Simulation summary

Q: What does HSE06 on r²SCAN geometries give for a Zn atom (bonded to 4 O; 2.98 Å from the defect) at an O vacancy holding one H (charge +1; as H on metal; the missing O was bonded to 2 In and 1 Ga; nearest metals In at 2.1 Å, In at 2.4 Å, Zn at 2.6 Å, Ga at 2.7 Å and Zn at 3.1 Å) in amorphous mixed oxide of indium, gallium and zinc in the atomic proportions 2:1:1 (remark: such values missed their lab check; a learned potential made the glass)?
A: The ⁶⁷Zn quadrupole coupling constant (C_Q) is 26.3 MHz.

Q: What does r²SCAN give for a Zn atom (bonded to 4 O; 3.07 Å from the defect) at an O vacancy holding two H (charge +2; as one H on metal and a hydroxyl; the missing O was bonded to 1 In and 2 Ga; nearest metals Ga at 1.9 Å, Ga at 2.1 Å, In at 2.3 Å, Zn at 2.9 Å and Zn at 3.1 Å) in a-InGaZnO4 (remark: such values missed their lab check; a learned potential made the glass; includes a lasting rearrangement of the glass)?
A: The ⁶⁷Zn quadrupole coupling constant (C_Q) is -24.7 MHz and the electric field gradient asymmetry parameter is 0.62.

Q: What does r²SCAN give for a Zn atom (bonded to 4 O; 3.34 Å from the defect) at interstitial H (charge -1; as H on metal; nearest metals In at 1.9 Å, In at 2.1 Å, In at 3.0 Å, Zn at 3.3 Å and Ga at 3.6 Å) in amorphous mixed oxide of indium, gallium and zinc in the atomic proportions 4:2:3 (remark: such values missed their lab check; a learned potential made the glass; usually not the lowest form at this charge)?
A: The ⁶⁷Zn quadrupole coupling constant (C_Q) is -33.5 MHz and the electric field gradient asymmetry parameter is 0.73.

Task: estimate the r²SCAN result for a Zn atom (bonded to 4 O; 2.62 Å from the defect) at interstitial H (charge -1; as H on metal; nearest metals In at 2.0 Å, In at 2.1 Å, Zn at 2.4 Å, Zn at 2.6 Å and Zn at 2.7 Å) in non-crystalline In-Zn oxide of metal composition In:Zn = 1:3 (remark: such values missed their lab check; a learned potential made the glass; usually not the lowest form at this charge).
Answer: ⁶⁷Zn quadrupole coupling constant (C_Q) 14.7 MHz and electric field gradient asymmetry parameter 0.43

Task: estimate the r²SCAN result for a Zn atom (bonded to 4 O; 3.43 Å from the defect) at an O vacancy (charge +2; the missing O was bonded to 1 In, 1 Ga and 1 Zn; nearest metals In at 2.4 Å, Zn at 2.4 Å, Ga at 3.2 Å, Ga at 3.3 Å and In at 3.4 Å) in amorphous mixed oxide of indium, gallium and zinc in the atomic proportions 1:3:2 (remark: such values missed their lab check; a learned potential made the glass; includes a lasting rearrangement of the glass).
Answer: ⁶⁷Zn quadrupole coupling constant (C_Q) 28.0 MHz and electric field gradient asymmetry parameter 0.21

Task: estimate the LAK on r²SCAN geometries result for a Zn atom (bonded to 5 O; 3.23 Å from the defect) at interstitial H (charge -1; as H on metal; nearest metals In at 1.9 Å, In at 1.9 Å, In at 2.8 Å, Zn at 3.0 Å and Zn at 3.2 Å) in amorphous mixed oxide of indium, gallium and zinc in the atomic proportions 5:1:6 (remark: such values missed their lab check; a learned potential made the glass; usually not the lowest form at this charge).
Answer: ⁶⁷Zn quadrupole coupling constant (C_Q) -19.7 MHz

Q: What does HSE06 on r²SCAN geometries give for a Zn atom (bonded to 3 O and 1 H; to 4 O without the defect; 1.75 Å from the defect) at an O vacancy holding one H (charge +1; as H on metal; the missing O was bonded to 1 Ga and 3 Zn; nearest metals Ga at 1.7 Å, Zn at 1.9 Å, Zn at 2.5 Å, Zn at 2.6 Å and Zn at 3.2 Å) in amorphous mixed oxide of indium, gallium and zinc in the atomic proportions 1:1:4 (remark: such values missed their lab check; a learned potential made the glass; includes a lasting rearrangement of the glass)?
A: The ⁶⁷Zn quadrupole coupling constant (C_Q) is -32.3 MHz.

Task: estimate the HSE06 on r²SCAN geometries result for a Zn atom (bonded to 5 O; 3.84 Å from the defect) at an O vacancy holding one H (charge +1; as H on metal; the missing O was bonded to 1 In, 1 Ga and 1 Zn; nearest metals Ga at 1.8 Å, Zn at 1.9 Å, In at 2.2 Å, In at 3.5 Å and Ga at 3.5 Å) in amorphous mixed oxide of indium, gallium and zinc in the atomic proportions 2:1:2 (remark: such values missed their lab check; a learned potential made the glass).
Answer: ⁶⁷Zn quadrupole coupling constant (C_Q) 6.7 MHz

Q: What does HSE06 on r²SCAN geometries give for a Zn atom (bonded to 4 O; 3.03 Å from the defect) at an O vacancy (charge +2; the missing O was bonded to 1 In, 1 Ga and 2 Zn; nearest metals Ga at 1.9 Å, In at 2.4 Å, Zn at 2.4 Å, Zn at 2.9 Å and Zn at 3.0 Å) in amorphous mixed oxide of indium, gallium and zinc in the atomic proportions 3:1:2 (remark: such values missed their lab check; a learned potential made the glass; includes a lasting rearrangement of the glass)?
A: The ⁶⁷Zn quadrupole coupling constant (C_Q) is 25.2 MHz.

Q: What does LAK on r²SCAN geometries give for a Zn atom (bonded to 4 O at 1.92 to 2.07 Å) in non-crystalline In-Zn oxide of metal composition In:Zn = 1:5 (defect-free, quenched sample 2) (remark: such values missed their lab check; a learned potential made the glass)?
A: The ⁶⁷Zn quadrupole coupling constant (C_Q) is 30.4 MHz.

Q: What does LAK on r²SCAN geometries give for a Zn atom (bonded to 4 O; 2.80 Å from the defect) at interstitial H (charge +1; as a hydroxyl; nearest metals Zn at 2.3 Å, Zn at 2.4 Å, Zn at 2.5 Å, Zn at 2.8 Å and Zn at 3.2 Å) in non-crystalline Ga-Zn oxide of metal composition Ga:Zn = 1:1 (remark: such values missed their lab check; a learned potential made the glass)?
A: The ⁶⁷Zn quadrupole coupling constant (C_Q) is -19.7 MHz.

Task: estimate the LAK on r²SCAN geometries result for a Zn atom (bonded to 6 O; 3.48 Å from the defect) at an O vacancy (charge 0; the missing O was bonded to 2 In, 1 Ga and 1 Zn; nearest metals Zn at 1.8 Å, In at 1.8 Å, Ga at 2.3 Å, In at 2.6 Å and Zn at 3.3 Å) in amorphous In-Ga-Zn oxide (In:Ga:Zn = 1:3:6) (remark: such values missed their lab check; a learned potential made the glass; it may ionize in a larger cell; the sign means little, as η is near 1).
Answer: ⁶⁷Zn quadrupole coupling constant (C_Q) -20.5 MHz

Task: estimate the HSE06 on r²SCAN geometries result for a Zn atom (bonded to 5 O; 2.06 Å from the defect) at an O vacancy holding one H (charge -1; as H on metal; the missing O was bonded to 2 In and 2 Zn; nearest metals Ga at 1.6 Å, In at 1.6 Å, Zn at 2.1 Å, Ga at 3.2 Å and Zn at 3.4 Å) in amorphous mixed oxide of indium, gallium and zinc in the atomic proportions 3:1:1 (remark: such values missed their lab check; a learned potential made the glass; it may ionize in a larger cell; metals trap two of the electrons, and in HSE06 such forms are almost never as stable as charge +1).
Answer: ⁶⁷Zn quadrupole coupling constant (C_Q) -37.2 MHz

Task: estimate the HSE06 on r²SCAN geometries result for a Zn atom (bonded to 3 O at 1.86 to 1.92 Å) in non-crystalline Ga-Zn oxide of metal composition Ga:Zn = 1:5 (defect-free, quenched sample 1) (remark: such values missed their lab check; a learned potential made the glass).
Answer: ⁶⁷Zn quadrupole coupling constant (C_Q) 55.6 MHz

Q: What does r²SCAN give for a Zn atom (bonded to 4 O at 1.94 to 2.01 Å) in amorphous mixed oxide of indium, gallium and zinc in the atomic proportions 5:1:3 (defect-free, quenched sample 4) (remark: such values missed their lab check; a learned potential made the glass)?
A: The ⁶⁷Zn quadrupole coupling constant (C_Q) is 15.4 MHz and the electric field gradient asymmetry parameter is 0.11.

Q: What does LAK on r²SCAN geometries give for a Zn atom (bonded to 5 O; to 6 O without the defect; 2.51 Å from the defect) at an O vacancy (charge +2; the missing O was bonded to 2 In and 2 Zn; nearest metals Zn at 2.5 Å, Zn at 2.5 Å, In at 2.5 Å, In at 3.0 Å and Zn at 3.1 Å) in amorphous mixed oxide of indium, gallium and zinc in the atomic proportions 2:1:3 (remark: such values missed their lab check; a learned potential made the glass)?
A: The ⁶⁷Zn quadrupole coupling constant (C_Q) is 21.4 MHz.